{"compound": "Si0.5Ge0.5 biaxially strained to match the underlying Si(001) substrate", "system": "Ge atom (bonded to 1 Si at 2.41 Å and 2 Ge at 2.46 to 2.53 Å; 2.0 Å from the defect's centre; 4.8 Å into the Si0.5Ge0.5 from the interface) at a Ge vacancy (charge -1; spin moment 1 μB; 3.5 Å into the Si0.5Ge0.5 from the interface) in a stack", "method": "PBEsol ΔSCF on HSE06 geometries", "remark": "atoms' shifts narrowly missed their lab check; one small model of the interface", "ΔE_init(Ge 2p) relative to the mean binding energy inside defect-free Si0.5Ge0.5 [eV]": -0.49, "final-state contribution to the Ge 2p binding-energy shift relative to the mean line inside defect-free Si0.5Ge0.5 [eV]": -0.20}